Computed values

crystal	symmetry	system	functional	result
Al2InAsSb2(010)	Imm2, orthorhombic	film thickness 12.9 Å	SG4	calculated bandgap energy 0.62 eV
Si5C3	P3m1, trigonal	neutral Si monovacancy (site 3 of 5), calculated in a cell of 32 atoms	HSEsol	DOS near EF (about ±0.4 eV) 0.086 states/eV per atom